DFT results

Si2BAs (I-42d), (211) surface by r2SCAN+rVV10 (remark: may be polar) -> surface energy γ 1.75 J/m^2
CrSnSbO6 (P42nm, #102) by HSE06 hybrid DFT -> formation energy -1.79 eV/atom
KAg2Te2 (P21/m, #11), (10-1) face by r2SCAN+rVV10 -> surface energy γ 0.42 J/m^2
MgCd7O8 (P3m1, #156), Sb atom occupying a Mg lattice site by the study of a defect in HSE06 (with r2SCAN's lattice and size correction) -> distance of the deepest charge transition level from the closer band edge, calculated with HSE06 0.36 eV
Hg2Cd (I4/mmm, #139) by r2SCAN meta-GGA -> mean atomic volume 23.9 A^3/atom
CuMgVO4 (Cmcm, #63) by the study of doping limits (r2SCAN, against HSE06's band edges) -> upper limit of the Fermi level under n-type doping, measured down from the CBM 1.43 eV, p-type doping limit above the VBM 0.17 eV, lower of the two doping limits, each measured into the gap from its band edge 0.17 eV
P4Te3Se3 (Cm, #8) by HSE06 hybrid DFT -> calculated lowest direct bandgap 0.82 eV, calculated SOC-corrected band gap 0.64 eV
Pu2Cu7 (R-3m) by r2SCAN meta-GGA -> modulus of elasticity in shear 36 GPa, Young modulus 96 GPa